First-principles data

Ga4Al2N5P (Cm), neutral Ga vacancy (site 3 of 4), 36-atom cell / PBEsol+SOC (remark: doubtful) / total spin magnetic moment of the cell 1.038 μB
Ta2O5 (Pmmn), rhodium substituting for tantalum (Rh_Ta), dopant: Rh, 12.5% / PBEsol+SOC / total spin magnetic moment of the cell 1.99 μB / maximum local spin moment 0.826 μB / largest absolute orbital contribution to an atom's magnetic moment 0.015 μB
MgMnCr4Se8 (F-43m), neutral magnesium self-interstitial (Mg_i), 28-atom simulation cell / SCAN / total spin magnetic moment of the cell 36 μB / maximum local spin moment 4.314 μB
ScCd3InO6 (R3m), zinc substituting for indium (Zn_In), 1 out of 4 / r²SCAN+rVV10 (remark: doubtful: the moment doesn't fit the electron count, so bands are partly filled on this k-mesh) / total spin magnetic moment of the cell 0.833 μB / maximum local spin moment 0.088 μB
Ba2ZrTiO6 (Fm-3m), niobium substituting for zirconium (Nb_Zr), 1 out of 4 / HSE06 (remark: doubtful) / total spin magnetic moment of the cell 0.500 μB / maximum local spin moment 0.094 μB
InAl5P3Sb3 (P3m1), neutral P vacancy (site 1 of 3), 48-atom cell / HISS (remark: doubtful) / total spin magnetic moment of the cell 0.500 μB / maximum local spin moment 0.071 μB
CaWO4 (C2/c), zinc substituting for tungsten (Zn_W), 1 out of 4 / AK13 / total spin magnetic moment of the cell 4 μB / maximum local spin moment 0.752 μB
Mg2AgInSe4 (I-42m), Au substituting for Mg, 6.25% Au / PBEsol (remark: doubtful: the moment doesn't fit the electron count, so bands are partly filled on this k-mesh) / total spin magnetic moment of the cell 0.749 μB / maximum local spin moment 0.141 μB
In2Ga6N7As (P3m1), neutral In vacancy (site 1 of 2), 48-atom cell / r²SCAN+rVV10 (remark: doubtful: the moment doesn't fit the electron count, so bands are partly filled on this k-mesh) / total spin magnetic moment of the cell 1.954 μB / maximum local spin moment 0.469 μB
CuInCr4S8 (F-43m), arsenic substituting for sulfur (As_S) (next to 3 Cr and 1 In), 1 out of 16 / r²SCAN+rVV10 / total spin magnetic moment of the cell 23 μB / maximum local spin moment 2.920 μB
Rb3CrH6 (Fm-3m), neutral missing rubidium atom (v_Rb) (6-fold site), 40-atom simulation cell / LDA / total spin magnetic moment of the cell 11 μB / maximum local spin moment 2.695 μB
glaserite-type K3YbV2O8, neutral missing potassium atom (Va_K) (20-fold site), 28-atom simulation cell / mTASK (remark: 4f levels left out; 4f moments left out) / total spin magnetic moment of the cell 1 μB / maximum local spin moment 0.174 μB